When a surface Pd atom (bonded to 9 Pd, and to C of the adsorbate; 0.2 Å above the adsorbate-free surface's top heavy atom; one of 2 alike) beside reacted GaEt3 (split into C2H5Ga (on Pd) and 2 × C2H5 (on Pd)) on clean Pd(111) (coverage 0.95 per nm²) is calculated with r2SCAN on r2SCAN+rVV10 geometries (remark: other products may be lower), the Pd Bader charge (ground state) is 0.07 e and the atoms-in-molecules (AIM) charge on Pd with the core vacancy present and its charge counted is 0.21 e. We ran r2SCAN+rVV10 on a rearranged form of α-cristobalite SiO2(101) with NH2, after adsorbing 2.5 HCl per nm² (1.63 nm² cell) (remark: the surface is metastable, as it has a lower form) and found that its mean Bader charge (added Cl held by hydrogen bonds alone) is -0.77 e. We ran HSE06 on r2SCAN geometries on an H atom (of a hydroxyl; nearest O at 1.005 and 1.66 Å; its O has Zn at 2.05 Å (which has 4 O), Zn at 2.06 Å (4 O), Zn at 2.09 Å (4 O)) at interstitial H (charge +1; as a hydroxyl; nearest metals Zn at 2.3 Å, Zn at 2.4 Å, Zn at 2.8 Å, Zn at 2.9 Å and In at 2.9 Å) in amorphous mixed oxide of indium, gallium and zinc in the atomic proportions 1:3:6 (remark: such values missed their lab check, which had only other elements; a learned potential made the glass) and found that its ²H quadrupole coupling constant C_Q is 0.185 MHz and its electric field gradient asymmetry parameter is 0.10. We ran DD-r2SCAN on a Fe atom occupying a Ge lattice site in rutile germanium dioxide (P42/mnm) (net spin 4 μB at charge 0 and 5 μB at charge -1, in a metastable form at charge 0) (remark: such barriers missed their lab check, and real ones can be far lower) and found that its classical activation energy for electron capture at charge 0, from the CC diagram is 1.19 eV, its Marcus electron-capture barrier, q = 0 is 1.84 eV and its nonradiative hole capture barrier in the Marcus approximation, charge state -1 before capture is 0.01 eV.